{"compound": "NbC", "space_group": "Fm3̄m", "system": "antimony impurity atoms dissolved, rich limits from the elemental reference phases or the onset of spontaneous vacancy formation, neglecting secondary compound phases", "method": "optB86b-vdW on r²SCAN geometries", "remark": "not checked against measurements; this route is in doubt", "equilibrium activation energy of diffusion as an interstitial, from its most stable site (Nb-rich) [eV]": 10.76, "equilibrium activation energy of diffusion as an interstitial, from its most stable site (C-rich) [eV]": 10.89}
{"compound": "ZrSi₂", "space_group": "Cmcm", "system": "tin impurity atoms dissolved, rich limits from the elemental reference phases or the onset of spontaneous vacancy formation, neglecting secondary compound phases", "method": "r2SCAN", "remark": "not checked against measurements", "equilibrium activation energy of diffusion as an interstitial, from its most stable site (Zr-rich) [eV]": 6.09, "equilibrium activation energy of diffusion as an interstitial, from its most stable site (Si-rich) [eV]": 5.30}
{"compound": "MoC", "space_group": "P-6m2", "system": "dissolved Au, rich limits set by the pure elements or spontaneous vacancies, ignoring other compounds", "method": "PBEsol on r²SCAN geometries", "remark": "not checked against measurements", "equilibrium activation energy of diffusion as an interstitial, from its most stable site (Mo-rich) [eV]": 8.83, "equilibrium activation energy of diffusion as an interstitial, from its most stable site (C-rich) [eV]": 9.28}
{"compound": "TiSi", "space_group": "Pnma", "system": "tungsten impurity atoms dissolved, rich limits from the elemental reference phases or the onset of spontaneous vacancy formation, neglecting secondary compound phases", "method": "r2SCAN", "remark": "not checked against measurements; this route is in doubt", "equilibrium activation energy of diffusion as an interstitial, from its most stable site (Ti-rich) [eV]": 5.58, "equilibrium activation energy of diffusion as an interstitial, from its most stable site (Si-rich) [eV]": 7.19}
{"compound": "Ta₂N", "space_group": "P3̄1m", "system": "chromium impurity atoms dissolved, rich limits from the elemental reference phases or the onset of spontaneous vacancy formation, neglecting secondary compound phases", "method": "PBEsol on r²SCAN geometries", "remark": "not checked against measurements", "equilibrium activation energy of diffusion as an interstitial, from its most stable site (Ta-rich) [eV]": 5.55, "equilibrium activation energy of diffusion as an interstitial, from its most stable site (N-rich) [eV]": 7.14}
{"compound": "Nb4N3", "space_group": "I4/mmm", "system": "dissolved Re, rich limits set by the pure elements or spontaneous vacancies, ignoring other compounds", "method": "PBEsol on r²SCAN geometries", "remark": "not checked against measurements; this route is in doubt", "equilibrium activation energy of diffusion as an interstitial, from its most stable site (Nb-rich) [eV]": 7.85, "equilibrium activation energy of diffusion as an interstitial, from its most stable site (N-rich) [eV]": 9.88}